hybrid DFT (HSE06) predicts that Pb2HfTiO6 (P4/mmm, tetragonal) (at 6 GPa) has a computed minimum vertical band gap of 2.810 eV. DFT-PBEsol gives BaCaSn2O6 (Amm2, orthorhombic) (remark: doubtful) a harmonic average of the effective mass of holes over crystal directions of 1.132 m₀.